crystal & case & functional & remark & result \\
\hline
hydrogenated amorphous silicon carbonitride (SiCN:H) with 39% H (modelled as Si36N22C28H54) & reaction Si-N + HCl → Si-Cl + H-N of one molecule with one Si-N bond, at one 1.77 Å bond picked for a low transition state, with the attacked Si bonded to 1 H, 1 N and 2 C, and the leaving N to 1 H and 2 Si at angles of 114° and 121° to the bond & r2SCAN+rVV10 & the glass is a bond-switching model & ZPE correction to the energy of the reactant complex (relative to the isolated molecule and pristine glass) 0.04 eV; zero-point energy correction to the reaction energy (relative to the free gas and the empty glass) 0.16 eV \\
organosilicate glass (SiCOH) with CH3/Si = 2/3 (Si$_{27}$C$_{18}$O$_{45}$H$_{54}$ model) & reaction Si-CH3 + HCl → Si-Cl + CH4 of one molecule with one Si-CH3 bond, at one 1.84 Å bond picked as typical, with the attacked Si bonded to 3 O and 1 C, and the leaving C to 3 H and 1 Si at angles of 107°, 112° and 113° to the bond & r2SCAN+rVV10 & the glass is a bond-switching model & ZPE correction to the energy of the reactant complex (relative to the isolated molecule and pristine glass) 0.06 eV; ΔE$_{ZPE}$ at the TS (vs. free gas + empty glass) 0.07 eV; zero-point energy correction to the energy of reaction (from the gas-phase molecule and the empty glass, with the by-product released as free gas) 0.05 eV \\
amorphous hydrogenated silicon carbide (a-SiC:H) containing 42 at.% hydrogen (Si$_{40}$C$_{44}$H$_{60}$ model) & reaction Si-H + H2O → Si-OH + H2 of one molecule with one Si-H bond, at one 1.48 Å bond picked as typical, with the attacked Si bonded to H at 1.48, C at 1.92, C at 1.93 and C at 2.03 Å, and the leaving H to 1 Si & r2SCAN+rVV10 & the glass is a bond-switching model & ZPE correction to the energy of the reactant complex (relative to the isolated molecule and pristine glass) 0.08 eV; ΔE$_{ZPE}$ at the TS (vs. free gas + empty glass) -0.03 eV; zero-point energy correction to the energy of reaction (from the gas-phase molecule and the empty glass, with the by-product released as free gas) -0.15 eV \\
non-crystalline SiOCN with 11 atom % H (represented by Si$_{40}$O$_{40}$N$_{18}$C$_{10}$H$_{14}$) & reaction Si-C + NH3 → Si-NH2 + H-C of one molecule with one Si-C bond, at one 1.84 Å bond picked as typical, with the attacked Si bonded to 1 O and 3 C, and the leaving C to 2 H and 2 Si at angles of 105°, 109° and 114° to the bond & r2SCAN+rVV10 & the glass is a bond-switching model; other bonds change too & ZPE correction to the energy of the reactant complex (relative to the isolated molecule and pristine glass) 0.15 eV \\